First-principles data

Calculations on CaLaMgO$_{6}$Ta in Pc, no. 7 with DFT-HSE06 yield a formation energy from the elements of -3.22 eV/atom.
With DFT-HSE06, we obtain for stannite Cu$_{2}$GeHgTe$_{4}$ a calculated E$_{g}$ of 0.42 eV.